Relaxed structures from a DFT study of WF6 adsorbed on β-Si3N4(0001) with 6.0 Cl and 6.0 NH per nm²

They can include metastable forms and reference structures, such as a clean host or a free molecule. Learned potentials proposed many of the starting structures, and made any amorphous part.

A slab (Cl9F6H27N60Si45W), relaxed in r2SCAN+rVV10 with the first 60 atoms held:
148
Lattice="13.1581 0 0 -6.5791 11.3953 0 0 0 30" pbc="T T F"
H 10.907 0.976 5
H 6.859 1.361 5
H 1.971 1.461 5
H 4.328 4.775 5
H 0.28 5.159 5
H 8.55 5.26 5
H -2.251 8.573 5
H 6.859 8.957 5
H 1.971 9.058 5
H 4.546 1.866 5.36
H -0.657 2.727 5.36
H 9.268 3.005 5.359
H -2.033 5.664 5.36
H 5.922 6.525 5.36
H 2.689 6.803 5.359
H 4.546 9.463 5.36
H -0.657 10.323 5.36
H -3.89 10.602 5.359
N 8.772 0 6.197
Si 10.487 0.212 6.197
Si 7.731 1.379 6.197
Si 1.52 2.207 6.197
N -0.203 2.392 6.197
N 4.609 2.426 6.197
N 8.752 2.779 6.197
N 2.193 3.798 6.197
Si 3.908 4.011 6.197
Si 1.152 5.177 6.197
Si 8.099 6.006 6.197
N -1.97 6.225 6.197
N 6.376 6.191 6.197
N 2.173 6.577 6.197
N -4.386 7.597 6.197
Si -2.672 7.809 6.197
Si 7.731 8.975 6.197
Si 1.52 9.804 6.197
N -0.203 9.989 6.197
N 4.609 10.023 6.197
N -4.406 10.375 6.197
N 4.386 0 7.649
N 10.985 1.02 7.649
N 1.97 1.372 7.649
N 6.782 1.406 7.649
Si 5.059 1.591 7.649
Si -1.152 2.42 7.649
Si 9.251 3.586 7.649
N -2.193 3.799 7.649
N 4.406 4.818 7.649
N 0.203 5.205 7.649
N 8.549 5.171 7.649
Si -1.52 5.389 7.649
Si 5.427 6.218 7.649
Si 2.672 7.384 7.649
N 4.386 7.597 7.649
N -2.173 8.617 7.649
N 1.97 8.969 7.649
N 6.782 9.003 7.649
Si 5.059 9.188 7.649
Si -1.152 10.017 7.649
Si -3.908 11.183 7.649
N 8.772 0 9.105
Si 10.488 0.206 9.098
Si 7.735 1.384 9.098
Si 1.512 2.209 9.098
N -0.214 2.389 9.097
N 4.618 2.418 9.099
N 8.754 2.789 9.097
N 2.193 3.798 9.106
Si 3.909 4.003 9.098
Si 1.156 5.182 9.098
Si 8.092 6.008 9.098
N -1.961 6.218 9.097
N 6.365 6.187 9.097
N 2.176 6.588 9.097
N -4.386 7.597 9.105
Si -2.669 7.803 9.098
Si 7.736 8.981 9.098
Si 1.513 9.806 9.098
N -0.214 9.986 9.097
N 4.617 10.016 9.097
N -4.404 10.387 9.097
N 10.969 1.026 10.55
N 8.562 5.182 10.55
N -2.189 8.623 10.55
N 1.983 8.98 10.55
N 6.786 8.987 10.55
N 4.386 0.001 10.647
N 1.982 1.383 10.55
N 6.786 1.39 10.551
Si 5.07 1.588 10.559
Si -1.161 2.414 10.555
Si 9.248 3.597 10.556
N -2.194 3.799 10.644
N 4.389 4.824 10.55
N 0.207 5.187 10.55
Si -1.51 5.386 10.556
Si 5.419 6.212 10.556
Si 2.669 7.394 10.557
N 4.386 7.597 10.646
Si 5.069 9.184 10.557
Si -1.159 10.011 10.557
Si -3.909 11.193 10.557
N -0.143 2.397 11.919
N 4.576 2.48 11.925
N 8.724 2.724 11.92
N 6.439 6.194 11.919
N -2.002 6.278 11.92
N 2.143 6.521 11.921
N -0.141 9.991 11.921
N 4.578 10.077 11.921
N -4.434 10.319 11.92
Si 10.466 0.22 11.992
Si 7.737 1.356 11.993
Si 1.534 2.222 11.991
Si 3.885 4.019 11.992
Si 1.154 5.154 11.994
Si 8.117 6.021 11.992
Si -2.693 7.817 11.992
Si 7.735 8.952 11.991
Si 1.538 9.819 11.992
N 8.774 -0.001 12.059
N 2.193 3.797 12.067
N -4.385 7.597 12.06
H 4.579 1.955 12.791
H -0.6 2.66 12.783
H 9.181 2.988 12.784
H -2.001 5.751 12.784
H 5.985 6.468 12.781
H 2.599 6.786 12.784
H 4.579 9.549 12.785
H -0.597 10.258 12.784
H -3.969 10.576 12.781
Cl 10.97 1.099 13.794
Cl 2.026 1.331 13.791
Cl 6.725 1.353 13.793
Cl 4.394 4.915 13.787
Cl 8.624 5.145 13.795
Cl 0.139 5.153 13.794
Cl -2.19 8.696 13.795
Cl 2.048 8.944 13.794
Cl 6.724 8.948 13.795
F 4.377 2.272 15.821
F 2.247 3.788 16.074
W 3.437 2.999 17.227
F 4.497 4.499 17.15
F 2.382 1.494 17.275
F 4.615 2.219 18.404
F 2.517 3.704 18.653

A slab (Cl9F6H27N60Si45W), relaxed in r2SCAN+rVV10 with the first 60 atoms held:
148
Lattice="13.1581 0 0 -6.5791 11.3953 0 0 0 30" pbc="T T F"
H 10.907 0.976 5
H 6.859 1.361 5
H 1.971 1.461 5
H 4.328 4.775 5
H 0.28 5.159 5
H 8.55 5.26 5
H -2.251 8.573 5
H 6.859 8.957 5
H 1.971 9.058 5
H 4.546 1.866 5.36
H -0.657 2.727 5.36
H 9.268 3.005 5.359
H -2.033 5.664 5.36
H 5.922 6.525 5.36
H 2.689 6.803 5.359
H 4.546 9.463 5.36
H -0.657 10.323 5.36
H -3.89 10.602 5.359
N 8.772 0 6.197
Si 10.487 0.212 6.197
Si 7.731 1.379 6.197
Si 1.52 2.207 6.197
N -0.203 2.392 6.197
N 4.609 2.426 6.197
N 8.752 2.779 6.197
N 2.193 3.798 6.197
Si 3.908 4.011 6.197
Si 1.152 5.177 6.197
Si 8.099 6.006 6.197
N -1.97 6.225 6.197
N 6.376 6.191 6.197
N 2.173 6.577 6.197
N -4.386 7.597 6.197
Si -2.672 7.809 6.197
Si 7.731 8.975 6.197
Si 1.52 9.804 6.197
N -0.203 9.989 6.197
N 4.609 10.023 6.197
N -4.406 10.375 6.197
N 4.386 0 7.649
N 10.985 1.02 7.649
N 1.97 1.372 7.649
N 6.782 1.406 7.649
Si 5.059 1.591 7.649
Si -1.152 2.42 7.649
Si 9.251 3.586 7.649
N -2.193 3.799 7.649
N 4.406 4.818 7.649
N 0.203 5.205 7.649
N 8.549 5.171 7.649
Si -1.52 5.389 7.649
Si 5.427 6.218 7.649
Si 2.672 7.384 7.649
N 4.386 7.597 7.649
N -2.173 8.617 7.649
N 1.97 8.969 7.649
N 6.782 9.003 7.649
Si 5.059 9.188 7.649
Si -1.152 10.017 7.649
Si -3.908 11.183 7.649
N 8.772 0 9.105
Si 10.488 0.206 9.098
Si 7.736 1.384 9.098
Si 1.512 2.209 9.098
N -0.215 2.388 9.099
N 4.617 2.419 9.098
N 8.755 2.789 9.098
N 2.193 3.798 9.105
Si 3.909 4.004 9.098
Si 1.156 5.182 9.098
Si 8.092 6.008 9.098
N -1.962 6.217 9.098
N 6.365 6.187 9.098
N 2.176 6.588 9.098
N -4.386 7.597 9.105
Si -2.67 7.802 9.098
Si 7.736 8.98 9.098
Si 1.512 9.806 9.098
N -0.214 9.986 9.098
N 4.617 10.016 9.098
N -4.404 10.387 9.097
N 1.983 1.384 10.55
N 6.785 1.388 10.55
N 4.388 4.825 10.55
N 6.785 8.985 10.55
N 4.385 0 10.648
N 10.968 1.026 10.551
Si 5.069 1.588 10.557
Si -1.159 2.412 10.56
Si 9.249 3.596 10.558
N -2.192 3.798 10.65
N 0.207 5.187 10.551
N 8.563 5.182 10.55
Si -1.51 5.386 10.558
Si 5.42 6.212 10.557
Si 2.67 7.395 10.557
N 4.386 7.597 10.648
N -2.191 8.623 10.55
N 1.983 8.98 10.55
Si 5.069 9.184 10.557
Si -1.16 10.01 10.557
Si -3.91 11.193 10.558
N -0.14 2.388 11.927
N 4.58 2.482 11.921
N 8.72 2.724 11.922
N 6.438 6.188 11.922
N -2 6.279 11.922
N 2.143 6.524 11.922
N -0.142 9.987 11.922
N 4.579 10.078 11.922
N -4.439 10.321 11.921
Si 10.462 0.219 11.991
Si 7.733 1.355 11.992
Si 1.539 2.223 11.991
Si 3.886 4.02 11.993
Si 1.156 5.156 11.993
Si 8.117 6.02 11.993
Si -2.694 7.817 11.993
Si 7.734 8.951 11.992
Si 1.536 9.818 11.993
N 8.77 -0.001 12.058
N 2.193 3.799 12.059
N -4.386 7.596 12.059
H 4.581 1.955 12.785
H -0.593 2.658 12.791
H 9.174 2.99 12.786
H -1.999 5.752 12.786
H 5.982 6.454 12.785
H 2.598 6.789 12.786
H 4.579 9.55 12.786
H -0.599 10.25 12.786
H -3.979 10.581 12.785
Cl 10.956 1.102 13.795
Cl 2.07 1.347 13.79
Cl 6.722 1.349 13.796
Cl 4.386 4.898 13.797
Cl 8.629 5.146 13.796
Cl 0.145 5.15 13.796
Cl -2.194 8.698 13.796
Cl 2.049 8.946 13.796
Cl 6.721 8.945 13.794
F -0.284 2.562 15.891
F -6.525 11.369 16.079
F 1.8 1.589 17.113
W -0.019 1.371 17.269
F 11.319 1.15 17.407
F -0.086 2.76 18.471
F 0.231 0.197 18.661

A slab (Cl9F6H27N60Si45W), relaxed in r2SCAN+rVV10 with the first 60 atoms held:
148
Lattice="13.1581 0 0 -6.5791 11.3953 0 0 0 30" pbc="T T F"
H 10.907 0.976 5
H 6.859 1.361 5
H 1.971 1.461 5
H 4.328 4.775 5
H 0.28 5.159 5
H 8.55 5.26 5
H -2.251 8.573 5
H 6.859 8.957 5
H 1.971 9.058 5
H 4.546 1.866 5.36
H -0.657 2.727 5.36
H 9.268 3.005 5.359
H -2.033 5.664 5.36
H 5.922 6.525 5.36
H 2.689 6.803 5.359
H 4.546 9.463 5.36
H -0.657 10.323 5.36
H -3.89 10.602 5.359
N 8.772 0 6.197
Si 10.487 0.212 6.197
Si 7.731 1.379 6.197
Si 1.52 2.207 6.197
N -0.203 2.392 6.197
N 4.609 2.426 6.197
N 8.752 2.779 6.197
N 2.193 3.798 6.197
Si 3.908 4.011 6.197
Si 1.152 5.177 6.197
Si 8.099 6.006 6.197
N -1.97 6.225 6.197
N 6.376 6.191 6.197
N 2.173 6.577 6.197
N -4.386 7.597 6.197
Si -2.672 7.809 6.197
Si 7.731 8.975 6.197
Si 1.52 9.804 6.197
N -0.203 9.989 6.197
N 4.609 10.023 6.197
N -4.406 10.375 6.197
N 4.386 0 7.649
N 10.985 1.02 7.649
N 1.97 1.372 7.649
N 6.782 1.406 7.649
Si 5.059 1.591 7.649
Si -1.152 2.42 7.649
Si 9.251 3.586 7.649
N -2.193 3.799 7.649
N 4.406 4.818 7.649
N 0.203 5.205 7.649
N 8.549 5.171 7.649
Si -1.52 5.389 7.649
Si 5.427 6.218 7.649
Si 2.672 7.384 7.649
N 4.386 7.597 7.649
N -2.173 8.617 7.649
N 1.97 8.969 7.649
N 6.782 9.003 7.649
Si 5.059 9.188 7.649
Si -1.152 10.017 7.649
Si -3.908 11.183 7.649
N 8.772 0 9.105
Si 10.488 0.205 9.098
Si 7.735 1.384 9.098
Si 1.512 2.209 9.098
N -0.214 2.389 9.097
N 4.618 2.418 9.099
N 8.755 2.789 9.097
N 2.193 3.798 9.106
Si 3.91 4.003 9.098
Si 1.156 5.182 9.098
Si 8.092 6.008 9.098
N -1.961 6.218 9.098
N 6.365 6.187 9.097
N 2.176 6.588 9.098
N -4.386 7.597 9.105
Si -2.669 7.803 9.098
Si 7.736 8.981 9.098
Si 1.513 9.806 9.098
N -0.214 9.986 9.098
N 4.617 10.015 9.098
N -4.404 10.387 9.097
N 10.969 1.026 10.55
N 4.386 0.001 10.649
N 1.982 1.383 10.551
N 6.786 1.39 10.551
Si 5.07 1.588 10.56
Si -1.161 2.414 10.556
Si 9.249 3.597 10.557
N -2.194 3.799 10.646
N 4.389 4.824 10.55
N 0.207 5.187 10.551
N 8.562 5.182 10.55
Si -1.51 5.386 10.557
Si 5.419 6.212 10.557
Si 2.669 7.394 10.557
N 4.386 7.597 10.648
N -2.189 8.623 10.55
N 1.983 8.98 10.55
N 6.786 8.986 10.55
Si 5.069 9.184 10.557
Si -1.159 10.01 10.558
Si -3.909 11.193 10.557
N -0.143 2.397 11.92
N 4.578 2.481 11.927
N 8.723 2.724 11.921
N 6.439 6.193 11.92
N -2.001 6.279 11.922
N 2.142 6.522 11.922
N -0.14 9.989 11.922
N 4.58 10.077 11.922
N -4.434 10.319 11.92
Si 10.466 0.22 11.992
Si 7.737 1.355 11.993
Si 1.534 2.222 11.992
Si 3.885 4.019 11.993
Si 1.154 5.153 11.995
Si 8.117 6.02 11.992
Si -2.693 7.818 11.993
Si 7.735 8.952 11.992
Si 1.539 9.819 11.993
N 8.774 -0.001 12.059
N 2.193 3.797 12.067
N -4.385 7.596 12.061
H 4.585 1.957 12.794
H -0.6 2.659 12.784
H 9.18 2.989 12.785
H -2 5.752 12.785
H 5.985 6.467 12.782
H 2.598 6.787 12.785
H 4.58 9.55 12.786
H -0.596 10.257 12.785
H -3.97 10.576 12.782
Cl 10.968 1.099 13.796
Cl 2.024 1.329 13.791
Cl 6.727 1.351 13.794
Cl 4.393 4.917 13.788
Cl 8.626 5.146 13.796
Cl 0.141 5.151 13.796
Cl -2.191 8.697 13.796
Cl 2.05 8.945 13.796
Cl 6.724 8.947 13.796
F 4.391 2.252 15.773
F 2.261 3.759 16.088
F 4.528 4.46 17.135
F 2.425 1.445 17.25
W 3.475 2.955 17.207
F 4.678 2.161 18.349
F 2.578 3.631 18.662

A slab (Cl9F6H27N60Si45W), relaxed in r2SCAN+rVV10 with the first 60 atoms held:
148
Lattice="13.1581 0 0 -6.5791 11.3953 0 0 0 30" pbc="T T F"
H 10.907 0.976 5
H 6.859 1.361 5
H 1.971 1.461 5
H 4.328 4.775 5
H 0.28 5.159 5
H 8.55 5.26 5
H -2.251 8.573 5
H 6.859 8.957 5
H 1.971 9.058 5
H 4.546 1.866 5.36
H -0.657 2.727 5.36
H 9.268 3.005 5.359
H -2.033 5.664 5.36
H 5.922 6.525 5.36
H 2.689 6.803 5.359
H 4.546 9.463 5.36
H -0.657 10.323 5.36
H -3.89 10.602 5.359
N 8.772 0 6.197
Si 10.487 0.212 6.197
Si 7.731 1.379 6.197
Si 1.52 2.207 6.197
N -0.203 2.392 6.197
N 4.609 2.426 6.197
N 8.752 2.779 6.197
N 2.193 3.798 6.197
Si 3.908 4.011 6.197
Si 1.152 5.177 6.197
Si 8.099 6.006 6.197
N -1.97 6.225 6.197
N 6.376 6.191 6.197
N 2.173 6.577 6.197
N -4.386 7.597 6.197
Si -2.672 7.809 6.197
Si 7.731 8.975 6.197
Si 1.52 9.804 6.197
N -0.203 9.989 6.197
N 4.609 10.023 6.197
N -4.406 10.375 6.197
N 4.386 0 7.649
N 10.985 1.02 7.649
N 1.97 1.372 7.649
N 6.782 1.406 7.649
Si 5.059 1.591 7.649
Si -1.152 2.42 7.649
Si 9.251 3.586 7.649
N -2.193 3.799 7.649
N 4.406 4.818 7.649
N 0.203 5.205 7.649
N 8.549 5.171 7.649
Si -1.52 5.389 7.649
Si 5.427 6.218 7.649
Si 2.672 7.384 7.649
N 4.386 7.597 7.649
N -2.173 8.617 7.649
N 1.97 8.969 7.649
N 6.782 9.003 7.649
Si 5.059 9.188 7.649
Si -1.152 10.017 7.649
Si -3.908 11.183 7.649
N 8.771 -0.001 9.106
Si 10.488 0.205 9.099
Si 7.735 1.384 9.099
Si 1.51 2.208 9.099
N -0.216 2.387 9.099
N 4.615 2.416 9.097
N 8.755 2.79 9.098
N 2.188 3.796 9.104
Si 3.904 4 9.083
Si 1.155 5.183 9.1
Si 8.093 6.009 9.099
N -1.96 6.218 9.098
N 6.367 6.191 9.1
N 2.173 6.59 9.098
N -4.385 7.598 9.104
Si -2.669 7.803 9.098
Si 7.735 8.98 9.099
Si 1.511 9.805 9.1
N -0.217 9.986 9.1
N 4.617 10.015 9.098
N -4.405 10.389 9.1
N 4.376 4.83 10.512
N 10.967 1.025 10.552
N 1.984 1.388 10.555
N 6.785 1.391 10.552
Si 5.069 1.597 10.565
Si -1.161 2.413 10.559
Si 9.248 3.598 10.558
N -2.193 3.8 10.649
N 0.208 5.19 10.556
N 8.56 5.183 10.553
Si -1.509 5.387 10.559
Si 5.416 6.206 10.557
Si 2.67 7.393 10.559
N 4.386 7.595 10.649
N -2.196 8.627 10.552
N 1.981 8.978 10.552
N 6.783 8.981 10.551
Si 5.067 9.182 10.558
Si -1.163 10.013 10.561
Si -3.91 11.195 10.56
N 4.385 0.007 10.658
N -0.142 2.393 11.925
N 4.591 2.51 11.925
N 8.722 2.724 11.922
Si 3.878 4.04 11.948
N 6.419 6.149 11.939
N -2.004 6.282 11.921
N 2.151 6.519 11.927
N -0.143 9.988 11.925
N 4.577 10.076 11.922
N -4.439 10.319 11.921
Si 10.463 0.219 11.993
Si 7.735 1.356 11.994
Si 1.537 2.225 11.998
Si 1.156 5.157 12.001
Si 8.103 6.013 11.998
Si -2.705 7.817 11.99
Si 7.728 8.952 11.996
Si 1.536 9.817 11.995
N 8.77 -0.001 12.062
N 2.195 3.801 12.083
N 8.759 7.59 12.059
H 4.553 1.981 12.788
H -0.599 2.663 12.786
H 9.186 2.983 12.784
H -2.007 5.754 12.785
H 5.948 6.342 12.815
H 2.625 6.77 12.786
H 4.578 9.548 12.786
H -0.6 10.25 12.789
H -3.986 10.584 12.786
F 4.322 4.904 13.209
Cl 10.966 1.099 13.797
Cl 2.054 1.345 13.798
Cl 6.722 1.355 13.797
Cl 8.636 5.142 13.8
Cl 0.136 5.154 13.8
Cl -2.206 8.697 13.795
Cl 2.047 8.942 13.798
Cl 6.72 8.954 13.798
F 5.743 6.036 15.167
F 4.803 3.573 15.522
F 3.285 5.645 15.766
W 4.888 5.118 16.519
Cl 6.878 4.483 17.386
F 4.875 6.657 17.53
F 3.947 4.281 17.86

A slab (Cl9F6H27N60Si45W), relaxed in r2SCAN+rVV10 with the first 60 atoms held:
148
Lattice="13.1581 0 0 -6.5791 11.3953 0 0 0 30" pbc="T T F"
H 10.907 0.976 5
H 6.859 1.361 5
H 1.971 1.461 5
H 4.328 4.775 5
H 0.28 5.159 5
H 8.55 5.26 5
H -2.251 8.573 5
H 6.859 8.957 5
H 1.971 9.058 5
H 4.546 1.866 5.36
H -0.657 2.727 5.36
H 9.268 3.005 5.359
H -2.033 5.664 5.36
H 5.922 6.525 5.36
H 2.689 6.803 5.359
H 4.546 9.463 5.36
H -0.657 10.323 5.36
H -3.89 10.602 5.359
N 8.772 0 6.197
Si 10.487 0.212 6.197
Si 7.731 1.379 6.197
Si 1.52 2.207 6.197
N -0.203 2.392 6.197
N 4.609 2.426 6.197
N 8.752 2.779 6.197
N 2.193 3.798 6.197
Si 3.908 4.011 6.197
Si 1.152 5.177 6.197
Si 8.099 6.006 6.197
N -1.97 6.225 6.197
N 6.376 6.191 6.197
N 2.173 6.577 6.197
N -4.386 7.597 6.197
Si -2.672 7.809 6.197
Si 7.731 8.975 6.197
Si 1.52 9.804 6.197
N -0.203 9.989 6.197
N 4.609 10.023 6.197
N -4.406 10.375 6.197
N 4.386 0 7.649
N 10.985 1.02 7.649
N 1.97 1.372 7.649
N 6.782 1.406 7.649
Si 5.059 1.591 7.649
Si -1.152 2.42 7.649
Si 9.251 3.586 7.649
N -2.193 3.799 7.649
N 4.406 4.818 7.649
N 0.203 5.205 7.649
N 8.549 5.171 7.649
Si -1.52 5.389 7.649
Si 5.427 6.218 7.649
Si 2.672 7.384 7.649
N 4.386 7.597 7.649
N -2.173 8.617 7.649
N 1.97 8.969 7.649
N 6.782 9.003 7.649
Si 5.059 9.188 7.649
Si -1.152 10.017 7.649
Si -3.908 11.183 7.649
N 8.772 0.001 9.105
Si 10.489 0.205 9.098
Si 7.735 1.385 9.099
Si 1.512 2.215 9.085
N -0.215 2.393 9.095
N 4.62 2.42 9.1
N 8.755 2.791 9.099
N 2.194 3.803 9.105
Si 3.911 4.004 9.101
Si 1.157 5.185 9.098
Si 8.092 6.007 9.098
N -1.958 6.218 9.098
N 6.364 6.184 9.099
N 2.176 6.59 9.098
N -4.386 7.596 9.104
Si -2.669 7.803 9.099
Si 7.736 8.98 9.099
Si 1.513 9.806 9.098
N -0.214 9.986 9.098
N 4.618 10.015 9.098
N -4.401 10.383 9.1
N 10.971 1.026 10.549
N 1.991 1.391 10.517
N 4.385 0.001 10.648
N 6.786 1.391 10.553
Si 5.068 1.587 10.562
Si -1.157 2.412 10.558
Si 9.252 3.599 10.558
N -2.189 3.798 10.65
N 4.389 4.819 10.558
N 0.21 5.185 10.554
N 8.567 5.186 10.551
Si -1.508 5.386 10.558
Si 5.42 6.208 10.56
Si 2.67 7.395 10.559
N 4.387 7.595 10.649
N -2.192 8.627 10.551
N 1.984 8.98 10.551
N 6.788 8.986 10.552
Si 5.072 9.183 10.558
Si -1.16 10.013 10.558
Si -3.912 11.198 10.559
N -0.132 2.38 11.918
N 4.569 2.47 11.932
N 8.724 2.727 11.922
N 6.442 6.191 11.922
N -2.003 6.281 11.92
N 2.144 6.52 11.923
N -0.139 9.993 11.921
N 4.582 10.077 11.922
N -4.46 10.357 11.94
Si 10.469 0.22 11.991
Si 7.74 1.357 11.993
Si 1.547 2.217 11.951
Si 3.887 4.014 12.003
Si 1.159 5.15 11.996
Si 8.122 6.031 11.99
Si -2.689 7.822 11.995
Si 7.736 8.968 11.999
Si 1.539 9.821 11.992
N 8.777 0.001 12.057
N 2.192 3.79 12.088
N -4.384 7.611 12.059
H 4.565 1.943 12.797
H -0.576 2.678 12.778
H 9.175 2.996 12.787
H -2.002 5.754 12.784
H 5.988 6.46 12.785
H 2.607 6.781 12.785
H 4.581 9.549 12.786
H -0.596 10.252 12.786
H -4.067 10.671 12.819
F 2.022 1.394 13.228
Cl 10.972 1.101 13.796
Cl 6.738 1.352 13.798
Cl 4.394 4.907 13.799
Cl 0.137 5.148 13.799
Cl 8.636 5.158 13.794
Cl -2.175 8.688 13.798
Cl 2.049 8.946 13.795
Cl 6.716 8.941 13.799
F 3.95 1.778 15.128
F -4.044 10.969 15.167
Cl 1.234 1.993 16.267
W 3.125 0.773 16.439
F -1.9 11.17 16.54
F 3.813 1.897 17.721
F -4.176 11.112 17.759
